Computed values

Within DFT-PBEsol, the (10-11) surface plane of LaCu2 (P6/mmm, No. 191) (7.9 Å thick) is found to have a mean density of states in a window of roughly ±0.2 eV centred on EF of 0.808 states/eV per atom.

Within DFT (LDA), the (111) surface plane of Sc3Al (Pm-3m, No. 221) (5.1 Å thick) is found to have a mean density of states in a window of roughly ±0.2 eV centred on EF of 1.752 states/eV per atom.

The (010) surface plane of Ag2Ni3Sn2 (Cm, No. 8) (8.0 Å thick) was studied in DFT-r2SCAN, where its mean density of states in a window of roughly ±0.2 eV centred on EF equals 0.583 states/eV per atom.

The (100) surface plane of CsZr2As2 (I4/mmm, No. 139) (6.8 Å thick) was studied in DFT-PBEsol, where its mean density of states in a window of roughly ±0.2 eV centred on EF equals 0.666 states/eV per atom.

Within WC, the (100) surface plane of Li2BaGa2 (I4/mmm, No. 139) (9.9 Å thick) is found to have a mean density of states in a window of roughly ±0.2 eV centred on EF of 0.422 states/eV per atom.

Within PBE+rVV10L, a 2D sheet of HfZr2Se5Te (Cm, No. 8) (2 layers thick) (remark: doubtful: the average over energy may be far from the value at the Fermi level itself, and can even change the other way) is found to have a mean density of states in a window of roughly ±0.2 eV centred on EF of 0.136 states/eV per atom.

Within DFT (LDA), the (001) surface plane of Fe2CoNi (Cmcm, No. 63) (8.2 Å thick) is found to have a mean density of states in a window of roughly ±0.2 eV centred on EF of 1.045 states/eV per atom, a spin polarization near the Fermi level of -65.83 % and a largest local magnetic moment (spin contribution) of 2.832 Bohr magnetons.

Within DFT (LDA), the (001) surface plane of CoNiSi4 (C2/m, No. 12) (6.4 Å thick) is found to have a mean density of states in a window of roughly ±0.2 eV centred on EF of 0.410 states/eV per atom.

Within DFT-PBE, the (100) surface plane of TiMoN (I-4m2, No. 119) (4.2 Å thick) is found to have a mean density of states in a window of roughly ±0.2 eV centred on EF of 0.711 states/eV per atom.

Within DFT-PBE, the (100) surface plane of Cu3Sn (Pmmn, No. 59) (4.3 Å thick) is found to have a mean density of states in a window of roughly ±0.2 eV centred on EF of 0.539 states/eV per atom.

Within DFT-PBEsol, Fe2AsCl (P4mm) is found to have a mean density of states in a window of roughly ±0.2 eV centred on EF of 0.473 states/eV per atom, an avg. Fermi velocity vF of 3.161 10⁵ m/s, a spin polarization near the Fermi level of 26.57 % and a largest local magnetic moment (spin contribution) of 2.247 Bohr magnetons.

Within MS2, a (001)-oriented film of iron (Fe) (about 13 Å thick, with tantalum in place of the outermost iron) is found to have a mean density of states in a window of roughly ±0.2 eV centred on EF of 0.890 states/eV per atom, a spin polarization near the Fermi level of 13.05 % and a largest local magnetic moment (spin contribution) of 2.494 Bohr magnetons.

Within DFT-PBEsol, the (0001) surface plane of hcp cobalt (P6_3/mmc, No. 194) (5.9 Å thick) is found to have a mean density of states in a window of roughly ±0.2 eV centred on EF of 1.172 states/eV per atom, a spin polarization near the Fermi level of -74.34 % and a largest local magnetic moment (spin contribution) of 1.737 Bohr magnetons.

B2 CoFe (Pm-3m, No. 221) was studied in DFT (LDA), where its mean density of states in a window of roughly ±0.2 eV centred on EF equals 0.832 states/eV per atom, its avg. Fermi velocity vF equals 3.456 10⁵ m/s, its spin polarization near the Fermi level equals -61.22 % and its largest local magnetic moment (spin contribution) equals 2.662 Bohr magnetons. Experiment gives it an ordered moment of 2.9 μB (for Fe).

The (100) surface plane of ordered PtGe0.5Si0.5 (Pmn2_1, No. 31) (7.2 Å thick) was studied in DFT-PBE, where its mean density of states in a window of roughly ±0.2 eV centred on EF equals 0.408 states/eV per atom.

Within DFT-PBEsol, the (010) surface plane of WMn (Cmm2, No. 35) (6.4 Å thick) is found to have a mean density of states in a window of roughly ±0.2 eV centred on EF of 1.222 states/eV per atom, a spin polarization near the Fermi level of 17.43 % and a largest local magnetic moment (spin contribution) of 1.784 Bohr magnetons.